Simulation summary

formula & space group & system & theory & remark & result \\
\hline
NaTaN2 & R-3m & at 2.5 GPa & r2SCAN meta-GGA & - & volume 11.7 Å³ per atom \\
LaMg2Zn2 & I4/mmm & (110) plane strained biaxially by -3%, remaining dimensions unchanged & r2SCAN meta-GGA & - & density of states within about 0.2 eV of the Fermi level 0.797 states/eV per atom; energy relative to the unstrained cell 17.40 meV/atom; mean in-plane stress, positive in tension -4.305 GPa \\
AsRhSe & P213 & - & r2SCAN meta-GGA & - & bulk modulus 143 GPa \\
HfTaVSi6 & P2 & - & PET-OMAD-S (machine-learned potential) & without LO-TO splitting & highest zone-center phonon 408 cm⁻¹ \\